Computed values

compound & symmetry & case & functional & result \\
\hline
orthorhombic Y$_{3}$Rh & Pnma, No. 62 & (100) surface, 10.6 Å film & r2SCAN & D(E) averaged from about 0.2 eV below to about 0.2 eV above E$_{F}$ 1.366 states/eV per atom \\
monoclinic CoCu$_{4}$Al$_{5}$ & C2/m, No. 12 & (010) surface, 4.0 Å film & r2SCAN & D(E) averaged from about 0.2 eV below to about 0.2 eV above E$_{F}$ 0.357 states/eV per atom; spin polarization near the Fermi level 22.38 %; largest atomic spin magnetic moment 1.373 μB \\